Simulation summary

| Crystal | Space group | Functional | Volume [Å³ per atom] |
|---|---|---|---|
| MgAl$_{2}$SnO$_{6}$ | No. 155 | DFT-PBE | 9.8 |